First-principles data

At the HSE06 level, tetragonal K$_{2}$NiCl$_{4}$(100) in I4/mmm (film 11.8 angstroms in thickness) shows an EA of 3.95 eV.